DFT results

| compound | space group | case | theory | remark | result |
|---|---|---|---|---|---|
| WC | P-6m2 | substrate-free layer, 4.97 nm thick, parallel to the (0001) plane, 35-atomic-layer slab with two W-terminated surfaces | DFT (r2SCAN) | this method missed its lab check on elements' work functions | work function 5.13 eV |
| α-quartz SiO2 | P3_221 | As replacing Si, charge +1, atom: O with 1 As at 1.68 Å and 1 Si at 1.68 Å, 1.7 Å from the defect | r²SCAN ΔSCF | such values missed their lab check | O 1s XPS chemical shift relative to the defect-free host 2.04 eV; O 1s BE shift due to initial-state effects, relative to the perfect lattice 2.52 eV; final-state contribution to the O 1s core-level shift relative to the perfect crystal -0.48 eV |
| the third transition state in the aqueous cleavage of the Si-O bond of SiF3-OB(OH)2 (a cluster model of borosilicate glass) by H3PO4 | - | 3 further explicit waters, etchant at 1 mol/L, associative path; at this point: H transfer | B3LYP-D4/C-PCM | - | Si–O distance to the leaving group 1.827 Å; abs(ν_imag) 652 cm⁻¹ |
| adsorbate-free Co(0001) surface | - | ordered monolayer of the sulfonic acid C12H26O3S (R-SO3H → RSO3* + ½ H2, R = dodecyl), 3.17 molecules/nm², 1 per cell | r²SCAN+rVV10 on rev-vdW-DF2 geometries | this kind of calculation missed its lab check; such changes were mostly too negative | WF shift vs. uncoated substrate -0.18 eV |
| amorphous In-Ga oxide (In:Ga = 3:1) | - | In atom (bonded to 6 O at 2.10 to 2.33 Å), defect-free, quenched sample 2 | r²SCAN with semicore states | such values missed their lab check, which had only other elements; a learned potential made the glass | C_Q (e²qQ/h) of ¹¹⁵In -166 MHz |
| HgBa | Pm-3m | r2SCAN-relaxed structure | r²SCAN + Boltzmann transport with a constant mean free path | this method missed its lab check; the mean Hall coefficient's sign depends on the scattering that is assumed | ordinary Hall coefficient R0 in the weak-field limit at 295 K (negative for electron-like carriers) 1.62 ×10⁻¹⁰ m³/C |
| gas-phase electron-impact dissociative ionization InCl(OH) + e⁻ → OH⁺ + InCl + 2e⁻ | - | - | B2GP-PLYP-D3(BJ)//ωB97X-D3(BJ) | not checked against measurements | thermodynamic threshold energy at 0 K 14.47 eV |
| isolated neutral N–N diatomic system | - | lowest-energy electronic solution found, head-on encounter, energy as ECM | scalar-relativistic r²SCAN | not checked against measurements | distance of closest approach r0 at E = 1 eV 0.828 Å; distance of closest approach r0 at E = 3 eV 0.811 Å; distance of closest approach r0 at E = 10 eV 0.763 Å; distance of closest approach r0 at E = 30 eV 0.680 Å; distance of closest approach r0 at E = 100 eV 0.543 Å; distance of closest approach r0 at E = 300 eV 0.3855 Å |
| t-HfO2 (110) slab in vacuum (P42/nmc, 2 cation layers) | - | (a, b, c) = (3.6, 3.6, 5.2) Å for indexing, 2:1 F-for-O exchange on both faces, 2 O replaced per face per 26 Å² cell | LDA on r²SCAN+rVV10 geometries | not checked against measurements | total energy of the corresponding bulk phase relative to the bulk m-phase (P21/c) 114.6 meV per cation |
| GaN(0001), with OH on three in four of the top Ga atoms and H2O on the rest, after replacing 1.0 OH per nm² by Br | - | reaction OH(surface) + 1/2 Br2(g) → Br(surface) + 1/2 O2(g) + 1/2 H2(g), 1.05 nm² cell | RPBE//r²SCAN+rVV10 | not checked against measurements; the polar slab has an unscreened field; the starting surface has a lower form | average ΔE of reaction over the coverage range from zero to the present coverage 1.38 eV |
| gas-phase reaction Zr(SiMe3)4 → Zr(SiMe3)3 + SiMe3 | - | - | ωB97M-V//PBE0-D3(BJ) | not checked against measurements | bond dissociation energy at 298 K (as an enthalpy) 235.1 kJ mol⁻¹; reaction Gibbs free energy at 298 K and 1 bar 181 kJ mol⁻¹; reaction Gibbs free energy at 500 K and 1 bar 139 kJ mol⁻¹; reaction Gibbs free energy at 700 K and 1 bar 98 kJ mol⁻¹ |
| ZrHfO4 | P-1 | Gd replacing Hf, chemically ordered alloy | DFT (r2SCAN) | this charge state isn't settled | Q_Bader(Gd), q = +1 2.19 e |
| the gas-phase ion-pair formation e⁻ + InH(OEt) → InH⁻ + OEt⁺ (rearranged) + e⁻ | - | - | CCSD(T)//ωB97X-D3(BJ) | not checked against measurements | thermodynamic threshold energy at 0 K 7.86 eV |
| Ta2Se | P4/nmm | r2SCAN-relaxed structure | r²SCAN + SOC | without dispersion, so weakly bound layers or chains may lie too far apart | a-axis ρ₀λ figure of merit in the constant-mean-free-path approximation 21.9 ×10⁻¹⁶ Ω m²; resistivity–mean free path product for transport along c, constant-λ approximation 52.1 ×10⁻¹⁶ Ω m²; ρ·λ (constant-MFP model, with ρ taken as 3/Tr σ) 27.1 ×10⁻¹⁶ Ω m² |
| the gas-phase dissociation Ni(C2H4)(CO)⁻ → Ni(CO)⁻ + C2H4 | - | - | ωB97M-V//ωB97X-D3(BJ) | not checked against measurements; the double hybrid and the other functionals disagree | E_diss at 0 K 1.56 eV |
| amorphous SiOCN with 11% H (modelled as Si40O40N18C10H14) | - | reaction Si-O + NH3 → Si-NH2 + H-O of one molecule with one Si-O bond, lowest found in a search over such bonds | PBE0-D3(BJ) on r²SCAN+rVV10 geometries | the same calculation in r2SCAN+rVV10 missed its lab check on reaction energies; the glass is a bond-switching model | reaction energy relative to the gas-phase molecule and the pristine glass (negative = exothermic) -0.91 eV |